Computed values

compound & symmetry & system & functional & remark & result \\
\hline
amorphous In-Zn oxide (In:Zn = 1:1) & - & O atom (bonded to 2 In and 2 Zn; 3.18 Å from the defect) at an O vacancy holding one H (charge -1; as H on metal; the missing O was bonded to 1 In and 2 Zn; nearest metals Zn at 1.7 Å, In at 1.9 Å, Zn at 2.0 Å, Zn at 3.1 Å and Zn at 3.4 Å) & DFT-r2SCAN & such values missed their lab check; a learned potential made the glass; it may ionize in a larger cell; metals trap two of the electrons, and in HSE06 such forms are almost never as stable as charge +1 & C_Q(¹⁷O) 2.62 MHz; η (EFG) 0.75 \\
second intermediate in the aqueous cleavage of the Si-Si bond of SiF3-SiH(SiH3)2 (a cluster model of silicon) by water & - & 3 further explicit waters, in pure water, associative path; at this point: adduct & ωB97M-V/SMD//B3LYP-D4 & - & WBI(Si–Si_leaving) 0.82; net atomic charge of the silicon centre from intrinsic atomic orbitals 1.67 e; IAO charge q(Si) of the leaving atom -0.08 e \\
CdS & F4̄3m & in shear on (111) along [1-10], other stresses relaxed & RPBE & - & true shear stress at a shear strain of 42% 2.58 GPa \\
Si nitride Si-N scission by HF (SiF₃-N(SiH₃)₂ cluster, aqueous phase) & - & 4 further explicit waters, etchant at 1 mol/L, associative path & LC-ωPBE-D3(BJ)/SMD//B3LYP-D4 & this method missed its lab check; in ωB97M-V/SMD it lies below a neighboring minimum, so is no barrier from that side & free energy of TS1 (Si–F formation with H transfer) relative to the isolated reactants at 25 °C 34.5 kJ mol⁻¹ \\
gas-phase protolysis MoCp2Cl2 + HI → MoCpCl2I + CpH & - & - & PBE0-D3(BJ)//ωB97X-D3(BJ) & the same calculation in ωB97M-V missed its lab check on transition metals' reaction enthalpies & ΔH_rxn at 298 K 24.5 kJ mol⁻¹ \\
O vacancy in amorphous In–Hf–O with a cation ratio In:Hf of 5:1 & - & mean over sites & DD-PBE0 + transition-state theory with r²SCAN prefactors & a learned potential made the glass; not checked against measurements; only 8 of 24 sites gave a value; in r2SCAN it would probably ionise first at most sites; a larger cell would probably lower r2SCAN's barrier at most sites & log10 vacancy hopping rate [s⁻¹], lowest-E_a jump, charge 0, 100 °C -7.3; log10 vacancy hopping rate [s⁻¹], lowest-E_a jump, charge 0, 250 °C -1.3; log10 vacancy hopping rate [s⁻¹], lowest-E_a jump, charge 0, 400 °C 2.0 \\
the reaction SiH2I2* → SiH2I* + I* on Si-terminated CoSi2(111) precovered with 6.3 CH2CHCH2 per nm² & - & 1.12 nm² cell & harmonic transition-state theory on rev-vdW-DF2 & this method missed its lab check on clean surfaces' barriers; the surface itself rearranges; the search may have missed a lower arrangement of the layer; a lower path may have been missed; no saddle, and the path may rise further & log10 of the rate constant of the forward reaction in s⁻¹ at 200 °C -8.9; log10 of the rate constant of the forward reaction in s⁻¹ at 300 °C -4.9; log10 of the rate constant of the forward reaction in s⁻¹ at 400 °C -2.1; common logarithm of the reaction probability per surface collision from the gas phase at 300 °C, layer blocking not included -18.1 \\
the gas-phase ion-pair formation e⁻ + W(CO)5(py) → W(CO)5⁻ + pyridine⁺ + e⁻ & - & py: pyridine & ωB97M-V//ωB97X-D3(BJ) & not checked against measurements & thermodynamic threshold energy at 0 K 8.65 eV \\
vacuum-separated HfO₂ (100) slab containing 6 cation planes and constructed from the non-centrosymmetric orthorhombic structure (space group Pca2_1) & - & polar axis c, 1×2 cell, bare, doped with 1 Be for Hf and 1 O vacancy per 51 Å² cell, dopants in the outermost cation layer & r²SCAN+rVV10 & not checked against measurements; the doped film is only metastable; the k-mesh can miss a band edge & ionization energy (IE) on the side nearer the dopant atoms 7.51 eV; ionization energy I of the face farther from the dopants 7.46 eV; depth of the conduction band minimum below the vacuum level of the face near the dopants 3.42 eV; far-side electron affinity 3.37 eV; calculated band-gap energy (counting any surface states) 4.09 eV \\
gas-phase ion-pair formation e⁻ + Ti(NMe2)2(OH) → Ti(NMe2)(OH)⁻ + NMe2⁺ (rearranged) + e⁻ & - & - & r²SCAN-D4//ωB97X-D3(BJ) & not checked against measurements & thermodynamic threshold energy at 0 K 9.22 eV \\
wurtzite AlN & P6₃mc & Li incorporated on the Al sublattice complexed with Y incorporated on the Al sublattice, charge -1, spin 1/2, about Cs symmetry, nucleus: Al with 4 N at 1.84 to 1.91 Å, 4.67 Å from the atom with the most spin, mean of 2 alike & DFT-HSE06 & the isotropic part lacks core polarization & ²⁷Al isotropic hyperfine coupling constant 1.66 MHz; ²⁷Al dipolar hyperfine coupling b (A_∥ = a_iso + 2b) 0.97 MHz \\
the reaction N2O* → N2* + O* on Ru(0001) precovered with 1.9 (MeCp) per nm² & - & 1.59 nm² cell & rev-vdW-DF2 & this method missed its lab check on clean surfaces' barriers; the clean surface's value is doubtful; the clean surface's cell may differ in width & difference in gas-referenced transition-state energy between the covered and clean surfaces (covered − clean) -0.03 eV \\
amorphous In-Ga oxide (In:Ga = 1:2) & - & O atom (bonded to 1 In and 2 Ga; 2.63 Å from the defect) at interstitial H (charge -1; as H on metal; nearest metals Ga at 1.5 Å, In at 2.7 Å, Ga at 2.8 Å, Ga at 3.5 Å and Ga at 3.6 Å) & DFT-r2SCAN & such values missed their lab check; a learned potential made the glass; usually not the lowest form at this charge; includes a lasting rearrangement of the glass & C_Q(¹⁷O) 4.77 MHz; η (EFG) 0.51 \\
amorphous oxide of Ga and Zn in the atomic ratio 5:1 & - & O atom (bonded to 2 Ga and 1 Zn at 1.83 to 1.92 Å), defect-free, quenched sample 8 & r²SCAN with semicore states & such values missed their lab check; a learned potential made the glass & C_Q(¹⁷O) 5.44 MHz \\
AlN:As (wurtzite, 4.17% of anion sites substituted) & - & stress-free, Al48N46As2 cell, lowest unconstrained path found for polarization reversal in 48 formula units & r²SCAN+rVV10 & - & cell volume per cation at the saddle point 21.81 Å³; c/a ratio at the saddle point 1.607; calculated band-gap energy (at the transition state) 3.45 eV \\
H_Cu defect 1.2 Å below the Cu(110) surface & - & H sits at the side of the vacancy, whose formation is included & rev-vdW-DF2 & this method missed its lab check on pure metals; metastable, as a structure with a displaced host atom lies lower & replacement energy of Cu by H, with ½ H₂(g) as the H source and solid Cu as the Cu reservoir 0.84 eV; solute segregation energy (zero at the corresponding site 3.7 Å deep, negative where this site is more stable) -0.48 eV \\
a bilayer of PtSSe (S-Pt-Se from the bottom) on PtS2 in AbC AbC stacking & - & sites lettered from the bottom, anions in capitals, strained to a common lattice & rev-vdW-DF2 & not checked against measurements & electrostatic potential jump from the vacuum below to the vacuum above 677.4 mV; interlayer C-mode frequency (rigid-layer approximation) 31.7 cm-1; layer-breathing mode (LBM) frequency for rigid layers 29.3 cm-1 \\
an O vacancy with added H near the interface of amorphous Al2O3 on amorphous SiO2 & - & 2.6 Å into the amorphous Al2O3 from interface 1 & DFT-HSE06 & one site in one model; the glass itself may hold the carrier; includes a wider rearrangement of the stack; an unsure charge correction; this method missed its lab check & thermodynamic transition level ε(+1/-1) relative to the valence band maximum of amorphous Al₂O₃ 4.62 eV \\
HF₂⁻-induced splitting of the Si–Si linkage in SiH₂(OH)-SiH₃ (a molecular model of silicon) in water with NH₄⁺ present & - & 3 further explicit waters, etchant at 1 mol/L, its parts already together, an alternative to the lowest path found, associative path & LC-ωPBE-D3(BJ)/SMD//B3LYP-D4 & this method missed its lab check & Δ‡G at 25 °C (greatest increase from the reactants or any preceding local minimum) 99.5 kJ mol⁻¹ \\
Pt & Fm3̄m & Ca replacing Pt at the coherent twin interface with (111) twin plane & DFT-r2SCAN & not checked against measurements & E_seg at the site nearest the fault plane, negative for binding -0.064 eV; E_seg at the most stable site near the fault, negative for binding -0.153 eV \\
NiSi₂ & Fm3̄m & added Co atom, having taken the site of one Ni, which it pushed off & LAK + defect scattering theory & not checked against measurements; the real crystal may never be dilute in its defects; less reliable, as a host atom has left its site & dilute-limit defect resistivity per at.% 13.3 μΩ cm per at.% \\
4H-SiC & P6₃mc & O incorporated on the C sublattice complexed with the C vacancy, on the hexagonal site of C and the quasi-cubic site of C, net spin 0 μB at charge 0 and 1 μB at charge -1, in a metastable form at charge 0 & DFT-HSE06 & such values missed their lab check & FWHM at 0 K of the luminescence from hole capture by a centre of charge -1 0.37 eV \\
t-phase (P42/nmc) Hf₀.₅Zr₀.₅O₂ with Mg dopants on 3.12% of cation sites and both compensating (1.56%) and uncompensated (1.56%) vacancies on the O sublattice & - & stress-free, one quasi-random Zr16Hf15MgO62 cell & r²SCAN+rVV10 & not checked against measurements & shortest pseudocubic lattice parameter 5.062 angstrom; intermediate pseudocubic lattice parameter 5.067 angstrom; maximum pseudocubic lattice parameter 5.168 angstrom \\
the reaction Ru(Me-amd)2(CO)2* → Ru(Me-amd)2(CO)* + CO* on Al-terminated RuAl(100) precovered with 14.9 Al per nm² & - & 1.61 nm² cell, Me-amd: N,N'-dimethylacetamidinate & rev-vdW-DF2 & this method missed its lab check on clean surfaces' barriers; the surface itself rearranges; the saddle has no imaginary mode on a rigid slab; the layer is metastable; an earlier saddle may be higher & intrinsic activation energy of the surface step, from the adsorbed reactant 0.86 eV \\